Simulation summary

TaCo3B2 (P6/mmm) by hybrid DFT (HSE06) → formation energy -0.15 eV per atom
TaMoIr2Co4 (No. 65), under uniaxial strain of -0.75% in the [001] direction by PET-OMat-S (machine-learned potential) → energy relative to the unstrained cell 0.573 meV/atom, uniaxial stress, positive in tension -1.894 GPa